formula & symmetry & theory & remark & Ga₂Al₃Sb₅–Ga₂Al₃P₅ mixing energy (Cm endmembers as reference) [meV atom⁻¹] \\
\hline
Ga2Al3Sb2P3 & Cm & PBEsol+D3(BJ) & doubtful: it includes the strain energy of another functional's geometry & 22.14 \\